First-principles data

ZnSi₂O₂N₂ (space group R3̄m, No. 166) by r²SCAN+rVV10 → shear elastic modulus 81 GPa, tensile modulus 197 GPa
Cu₂MgSnS₄ (space group Pm, No. 6), spin-unpolarized by DFT-r2SCAN → ΔE_f -0.67 eV atom⁻¹